Computed values

Task: estimate the LAK on r2SCAN geometries result for an In atom (bonded to 5 O; to 6 O without the defect; 2.66 Å from the defect) at an O vacancy (charge 0; the missing O was bonded to 3 In and 1 Zn; nearest metals In at 1.7 Å, In at 1.8 Å, In at 2.7 Å, Zn at 2.7 Å and In at 3.6 Å) in amorphous oxide with a metal composition of In:Ga:Zn = 5:1:3 (remark: such values missed their lab check, which had only other elements; a learned potential made the glass; the sign means little, as η is near 1).
Answer: quadrupole coupling C_Q of ¹¹⁵In -177 MHz

Q: What does r²SCAN give for an In atom (bonded to 6 O; 3.87 Å from the defect) at interstitial H (charge -1; as a hydroxyl; nearest metals In at 2.6 Å, In at 2.6 Å, In at 3.2 Å, Ga at 3.3 Å and Zn at 3.7 Å) in amorphous In-Ga-Zn oxide (In:Ga:Zn = 3:1:1) (remark: such values missed their lab check, which had only other elements; a learned potential made the glass; metals trap two of the electrons, and in HSE06 such forms are almost never as stable as charge +1)?
A: The quadrupole coupling C_Q of ¹¹⁵In is -199 MHz and the field-gradient asymmetry η is 0.89.

Task: estimate the r²SCAN result for an In atom (with a share of the trapped electrons; neighbours O at 2.13, 2.19, 2.28 and 2.61 Å; nearest metal In at 3.04 Å; 1.51 Å from the defect) at an O vacancy (charge 0; the missing O was bonded to 3 In; nearest metals In at 1.5 Å, In at 1.8 Å, In at 3.0 Å, In at 3.6 Å and In at 3.7 Å) in In2O3 with an amorphous structure (remark: such values missed their lab check, which had only other elements; a learned potential made the glass).
Answer: quadrupole coupling C_Q of ¹¹⁵In -233 MHz and field-gradient asymmetry η 0.43

Task: estimate the HSE06 on r2SCAN geometries result for an In atom (bonded to 6 O; 3.88 Å from the defect) at an O vacancy holding one H (charge -1; as H on metal; the missing O was bonded to 3 In and 1 Zn; nearest metals Zn at 1.8 Å, In at 2.2 Å, In at 2.7 Å, In at 2.8 Å and In at 3.4 Å) in amorphous oxide with a metal composition of In:Ga:Zn = 2:1:1 (remark: such values missed their lab check, which had only other elements; a learned potential made the glass; it may ionize in a larger cell; metals trap two of the electrons, and in HSE06 such forms are almost never as stable as charge +1).
Answer: quadrupole coupling C_Q of ¹¹⁵In -251 MHz

Task: estimate the HSE06 on r2SCAN geometries result for an In atom (bonded to 5 O at 2.01 to 2.31 Å) in amorphous In-Ga-Zn oxide (In:Ga:Zn = 2:2:1) (defect-free, quenched sample 4) (remark: such values missed their lab check, which had only other elements; a learned potential made the glass).
Answer: quadrupole coupling C_Q of ¹¹⁵In -377 MHz

Task: estimate the LAK on r2SCAN geometries result for an In atom (with a share of the trapped electrons; neighbours O at 2.08, 2.14, 2.17 and 2.50 Å; nearest metal Ga at 2.55 Å; 2.19 Å from the defect) at an O vacancy (charge 0; the missing O was bonded to 1 In and 2 Ga; nearest metals Ga at 1.6 Å, In at 2.2 Å, Ga at 3.1 Å, Ga at 3.7 Å and In at 3.8 Å) in amorphous oxide of In and Ga in the atomic ratio 1:1 (remark: such values missed their lab check, which had only other elements; a learned potential made the glass).
Answer: quadrupole coupling C_Q of ¹¹⁵In -350 MHz and field-gradient asymmetry η 0.12

Q: What does HSE06 on r2SCAN geometries give for an In atom (with a share of the trapped electrons; neighbours O at 2.15, 2.21 and 2.26 Å; nearest metal Zn at 3.05 Å; 1.56 Å from the defect) at an O vacancy (charge 0; the missing O was bonded to 2 In and 1 Zn; nearest metals In at 1.6 Å, In at 1.9 Å, Zn at 3.4 Å, Zn at 3.4 Å and Zn at 3.5 Å) in low-density amorphous InGaZnO4 (5.53 g/cm³) (remark: such values missed their lab check, which had only other elements; a learned potential made the glass)?
A: The quadrupole coupling C_Q of ¹¹⁵In is -350 MHz and the field-gradient asymmetry η is 0.29.

Task: estimate the HSE06 on r2SCAN geometries result for an In atom (bonded to 6 O; 3.07 Å from the defect) at interstitial H (charge -1; as H on metal; nearest metals Zn at 1.6 Å, Zn at 1.9 Å, Zn at 2.8 Å, Zn at 3.0 Å and In at 3.1 Å) in amorphous oxide with a metal composition of In:Ga:Zn = 2:1:3 (remark: such values missed their lab check, which had only other elements; a learned potential made the glass; the structure isn't a minimum in HSE06; usually not the lowest form at this charge).
Answer: quadrupole coupling C_Q of ¹¹⁵In -253 MHz

Task: estimate the LAK on r2SCAN geometries result for an In atom (bonded to 6 O; 2.46 Å from the defect) at interstitial H (charge +1; as a hydroxyl; nearest metals In at 2.5 Å, Zn at 2.5 Å, Zn at 2.5 Å, Ga at 2.9 Å and In at 3.2 Å) in amorphous oxide with a metal composition of In:Ga:Zn = 1:1:2 (remark: such values missed their lab check, which had only other elements; a learned potential made the glass).
Answer: quadrupole coupling C_Q of ¹¹⁵In 256 MHz

Q: What does LAK on r2SCAN geometries give for an In atom (bonded to 5 O; to 6 O without the defect; 2.49 Å from the defect) at an O vacancy holding one H (charge -1; as H on metal; the missing O was bonded to 1 In, 1 Ga and 2 Zn; nearest metals Ga at 1.7 Å, Zn at 2.1 Å, In at 2.5 Å, Zn at 2.9 Å and Zn at 3.5 Å) in amorphous In-Ga-Zn oxide (In:Ga:Zn = 4:2:3) (remark: such values missed their lab check, which had only other elements; a learned potential made the glass; it may ionize in a larger cell; metals trap two of the electrons, and in HSE06 such forms are almost never as stable as charge +1)?
A: The quadrupole coupling C_Q of ¹¹⁵In is 253 MHz.

Q: What does HSE06 on r2SCAN geometries give for an In atom (bonded to 5 O and 1 H; to 5 O without the defect; 1.91 Å from the defect) at interstitial H (charge -1; as H on metal; nearest metals Zn at 1.7 Å, In at 1.9 Å, Zn at 2.8 Å, Zn at 2.9 Å and Zn at 3.2 Å) in amorphous oxide with a metal composition of In:Ga:Zn = 1:3:6 (remark: such values missed their lab check, which had only other elements; a learned potential made the glass; usually not the lowest form at this charge)?
A: The quadrupole coupling C_Q of ¹¹⁵In is 189 MHz.

Task: estimate the r2SCAN with semicore states result for an In atom (bonded to 6 O at 2.08 to 2.49 Å) in amorphous oxide with a metal composition of In:Ga:Zn = 2:1:2 (defect-free, melt-quenched sample 2) (remark: such values missed their lab check, which had only other elements; a learned potential made the glass).
Answer: quadrupole coupling C_Q of ¹¹⁵In 282 MHz

Task: estimate the HSE06 on r2SCAN geometries result for an In atom (bonded to 5 O; to 6 O without the defect; 2.56 Å from the defect) at an O vacancy holding one H (charge +1; as H on metal; the missing O was bonded to 3 In and 1 Zn; nearest metals Zn at 1.9 Å, In at 2.2 Å, In at 2.6 Å, In at 2.7 Å and Zn at 2.7 Å) in amorphous In-Zn oxide (In:Zn = 1:1) (remark: such values missed their lab check, which had only other elements; a learned potential made the glass; the sign means little, as η is near 1).
Answer: quadrupole coupling C_Q of ¹¹⁵In -168 MHz

Q: What does LAK on r2SCAN geometries give for an In atom (bonded to 6 O; 3.66 Å from the defect) at interstitial H (charge -1; as H on metal; nearest metals Zn at 1.6 Å, Ga at 1.9 Å, Zn at 2.3 Å, Ga at 2.8 Å and Ga at 3.0 Å) in amorphous oxide with a metal composition of In:Ga:Zn = 2:3:1 (remark: such values missed their lab check, which had only other elements; a learned potential made the glass; usually not the lowest form at this charge; the sign means little, as η is near 1)?
A: The quadrupole coupling C_Q of ¹¹⁵In is 220 MHz.

Q: What does LAK on r2SCAN geometries give for an In atom (bonded to 4 O at 1.99 to 2.17 Å) in amorphous oxide with a metal composition of In:Ga:Zn = 3:1:2 (defect-free, melt-quenched sample 4) (remark: such values missed their lab check, which had only other elements; a learned potential made the glass)?
A: The quadrupole coupling C_Q of ¹¹⁵In is -353 MHz.

Task: estimate the r²SCAN result for an In atom (bonded to 6 O at 2.13 to 2.26 Å) in amorphous In-Ga-Zn oxide (In:Ga:Zn = 5:1:6) (defect-free, quenched sample 4) (remark: such values missed their lab check, which had only other elements; a learned potential made the glass).
Answer: quadrupole coupling C_Q of ¹¹⁵In 176 MHz and field-gradient asymmetry η 0.48